Computed values

At the r2SCAN+rVV10 level, SrCdBiH(102) (No. 129) shows a VBM depth below vacuum of 3.50 eV. According to DFT-r2SCAN, the (011) surface of Ba4SbCl5 (Immm) has a VBM depth below vacuum of 4.11 eV. According to r2SCAN+rVV10, the (011) surface of CaBiO3 (P21/c) has a VBM depth below vacuum of 4.31 eV. At the DFT-r2SCAN level, YScSe3(121) (No. 62) shows a VBM depth below vacuum of 5.92 eV. At the DFT-r2SCAN level, Gd2ReO5(111) (No. 85) shows a VBM depth below vacuum of 5.00 eV. According to r2SCAN+rVV10, KZn4P3(10-14) (No. 166) has a VBM depth below vacuum of 3.70 eV. At the r2SCAN+rVV10 level, the (01-11) surface of Ho2O2(CN2) (P-3m1) (remark: 4f levels left out) shows a VBM depth below vacuum of 5.74 eV. At the DFT-r2SCAN level, NaGeTe2(100) (No. 2) shows a VBM depth below vacuum of 4.04 eV. At the DFT-r2SCAN level, the (100) surface of beta-VTeO4 (P21/c) shows a VBM depth below vacuum of 5.95 eV. According to r2SCAN+rVV10, Sr5Nb4O15(0001) (No. 165) has a VBM depth below vacuum of 5.57 eV. At the DFT-r2SCAN level, Mg2CdO3(10-12) (No. 164) shows a VBM depth below vacuum of 5.26 eV. According to DFT-r2SCAN, the (110) facet of CaNb2O(P4O13)(P2O7) (No. 12) has a VBM depth below vacuum of 8.38 eV. According to r2SCAN+rVV10, Lu(OH)2Cl(001) (No. 11) has a VBM depth below vacuum of 7.63 eV. At the DFT-r2SCAN level, RbMgBO3(110) (No. 198) shows a VBM depth below vacuum of 4.11 eV. According to DFT-r2SCAN, CaV2O6(20-1) (No. 12) has a VBM depth below vacuum of 8.54 eV. According to DFT-r2SCAN, the (110) surface of AgZnInSe3 (I-42d) has a VBM depth below vacuum of 5.79 eV. At the r2SCAN+rVV10 level, Ag2CO3(10-1) (No. 11) shows a VBM depth below vacuum of 4.95 eV. According to r2SCAN+rVV10, the (111) surface of Cs2HgAsBr6 (Fm-3m) has a VBM depth below vacuum of 5.89 eV. According to DFT-r2SCAN, CuMnGaS3(010) (No. 8) has a VBM depth below vacuum of 5.47 eV. At the DFT-r2SCAN level, alpha-Ga2O3(0001) shows a VBM depth below vacuum of 7.01 eV. At the r2SCAN+rVV10 level, Dy2Se2S(100) (No. 62) (remark: 4f levels left out) shows a VBM depth below vacuum of 6.25 eV. According to DFT-r2SCAN, ordered Sn0.5Ge0.5O2(100) (No. 82) has a VBM depth below vacuum of 8.45 eV. At the r2SCAN+rVV10 level, PdSnSe2(100) (No. 74) shows a VBM depth below vacuum of 4.85 eV. According to DFT-r2SCAN, the (01-12) surface of Sc2O3 (R-3c) has a VBM depth below vacuum of 5.59 eV.